Simulation summary

DFT-r2SCAN gives La2SnO2S3 (Cmc21, no. 36) a mass density of 5.24 g/cc, an energy relative to the most stable decomposition products of -26 meV per atom and an atomisation energy per atom of 5.58 eV/atom. Experimentally, La2SnO2S3 (orthorhombic) has a density of 5.37 g/cm³ (single crystal, calculated from lattice parameters).
DFT-PBE predicts that V5Re2B8 (Immm, no. 71) has a mass density of 8.69 g/cc, an energy relative to the most stable decomposition products of 39 meV per atom and an atomisation energy per atom of 6.84 eV/atom.
DFT-PBE gives CsBa2Nb3O10 (P4/mmm, no. 123) a mass density of 5.49 g/cc, an energy relative to the most stable decomposition products of -5 meV per atom and an atomisation energy per atom of 6.34 eV/atom.
DFT-r2SCAN gives ZrSnCl6 (P31c) a mass density of 2.82 g/cc, an energy relative to the most stable decomposition products of -7 meV per atom and an atomisation energy per atom of 3.84 eV/atom.
DFT-r2SCAN gives Na2CdO2 (Pnc2, no. 30) a mass density of 4.43 g/cc and an atomisation energy per atom of 3.12 eV/atom.
DFT-r2SCAN predicts that KAsS2 (P212121, no. 19) has a mass density of 2.60 g/cc, an energy relative to the most stable decomposition products of 47 meV per atom and an atomisation energy per atom of 3.13 eV/atom.
r2SCAN+rVV10 gives PbPdCl6 (R-3m, no. 166) a mass density of 4.24 g/cc, an energy relative to the most stable decomposition products of 67 meV per atom and an atomisation energy per atom of 2.80 eV/atom.
optB86b-vdW gives BiBO3 (R-3c, no. 167) a mass density of 6.77 g/cc and an energy relative to the most stable decomposition products of 20 meV per atom.
DFT-r2SCAN predicts that NiTiS3 (C2/m, no. 12) has a mass density of 3.92 g/cc, an atomisation energy per atom of 4.71 eV/atom and a density of states at the Fermi level of 0.034 per eV per atom.
DFT-r2SCAN predicts that beta-Co (no spin) has a mass density of 9.85 g/cc, an atomisation energy per atom of 4.23 eV/atom and a density of states at the Fermi level of 1.856 per eV per atom. When Co (fcc, Fm-3m) is measured, the density is 8.8 g/cm³ (298 K) and the cohesive energy is 440 kJ/mol (heat of atomization at 298 K).
r2SCAN+rVV10 gives RbBiSe2 (R-3m, no. 166) a mass density of 5.94 g/cc, an energy relative to the most stable decomposition products of -43 meV per atom and an atomisation energy per atom of 3.11 eV/atom.
DFT-r2SCAN gives NbMn2 (P63/mmc, no. 194) (no spin) a mass density of 8.69 g/cc, an atomisation energy per atom of 4.15 eV/atom and a density of states at the Fermi level of 1.52 per eV per atom.
DFT-r2SCAN predicts that AlCrF6 (Imma, no. 74) has a mass density of 2.65 g/cc, an energy relative to the most stable decomposition products of 23 meV per atom and an atomisation energy per atom of 5.01 eV/atom.
r2SCAN+U gives LaFe3(BO3)4 (R32, no. 155) a mass density of 4.36 g/cc and an energy relative to the most stable decomposition products of 13 meV per atom.
r2SCAN+U predicts that BiNiO3 (R3, no. 146) has a mass density of 8.52 g/cc and an energy relative to the most stable decomposition products of 37 meV per atom.
r2SCAN+U gives MgVO3 (I41/amd) a mass density of 2.95 g/cc and an energy relative to the most stable decomposition products of -1 meV per atom.